HgNa₂O₆Pu (Pnnm, No. 58) / DFT (r2SCAN) / minimum plutonium–oxygen bond distance d_min: 1.86 Å / minimum mercury–oxygen bond distance d_min: 1.95 Å / minimum sodium–oxygen bond distance d_min: 2.34 Å
FeO₆Sr₂Ta (Fm3̄m, No. 225) / r2SCAN+U / minimum tantalum–oxygen bond distance d_min: 1.97 Å / minimum iron–oxygen bond distance d_min: 2.01 Å / minimum strontium–oxygen bond distance d_min: 2.81 Å
Ag₂F₆GaNa (P2₁/c, No. 14) / DFT (r2SCAN) / minimum gallium–fluorine bond distance d_min: 1.89 Å / minimum sodium–fluorine bond distance d_min: 2.23 Å / minimum silver–fluorine bond distance d_min: 2.41 Å
Ge₆Ru₇Ti₄ (Im3̄m, No. 229) / DFT (r2SCAN) / minimum ruthenium–germanium bond distance d_min: 2.43 Å / minimum titanium–ruthenium bond distance d_min: 2.81 Å
francium hydride (Pm3̄m, No. 221) / r2SCAN+rVV10 / minimum francium–hydrogen bond distance d_min: 3.36 Å
Pd₆YZr (P4/mmm, No. 123) / DFT (r2SCAN) / Pd–Pd nearest-neighbor distance: 2.81 Å / minimum zirconium–palladium bond distance d_min: 2.81 Å / minimum yttrium–palladium bond distance d_min: 2.86 Å
CsNaO₄Se (P6₃, No. 173) / DFT (r2SCAN) / minimum selenium–oxygen bond distance d_min: 1.65 Å / minimum sodium–oxygen bond distance d_min: 2.23 Å / minimum cesium–oxygen bond distance d_min: 3.18 Å
InMg₂Pt₃ (Cmmm, No. 65) / DFT (r2SCAN) / minimum magnesium–platinum bond distance d_min: 2.75 Å / minimum platinum–indium bond distance d_min: 2.79 Å
Mg2Ir2AgZn5 (P4/mbm) / DFT (r2SCAN) / minimum iridium–zinc bond distance d_min: 2.55 Å / minimum magnesium–iridium bond distance d_min: 2.61 Å / minimum silver–zinc bond distance d_min: 2.78 Å
Fr2RaP2O6 (R-3m) / DFT (r2SCAN) / minimum phosphorus–oxygen bond distance d_min: 1.54 Å / minimum radium–oxygen bond distance d_min: 2.74 Å / minimum francium–oxygen bond distance d_min: 3.28 Å
CrMn2Fe6 (C2/m) / DFT (r2SCAN) / Fe–Fe nearest-neighbor distance: 2.42 Å / minimum manganese–iron bond distance d_min: 2.48 Å / minimum chromium–manganese bond distance d_min: 2.50 Å
V2Ni6Rh (C2/m) / DFT (r2SCAN) / minimum vanadium–nickel bond distance d_min: 2.45 Å / Ni–Ni nearest-neighbor distance: 2.46 Å / minimum nickel–rhodium bond distance d_min: 2.53 Å
Al₂Ga₂Mg₇ (P1̄, No. 2) / DFT (r2SCAN) / Ga–Ga nearest-neighbor distance: 2.56 Å / Al–Al nearest-neighbor distance: 2.66 Å / minimum magnesium–gallium bond distance d_min: 2.76 Å
Ni₄Rh₃Zn (I4/mmm, No. 139) / DFT (r2SCAN) / minimum nickel–rhodium bond distance d_min: 2.56 Å / minimum rhodium–zinc bond distance d_min: 2.59 Å
scheelite ytterbium phosphate / DFT (r2SCAN) / minimum phosphorus–oxygen bond distance d_min: 1.55 Å / minimum ytterbium–oxygen bond distance d_min: 2.32 Å
C₂Cs₂HgO₆ (C2/m, No. 12) / DFT (r2SCAN) / minimum carbon–oxygen bond distance d_min: 1.26 Å / minimum mercury–oxygen bond distance d_min: 2.28 Å / minimum cesium–oxygen bond distance d_min: 3.00 Å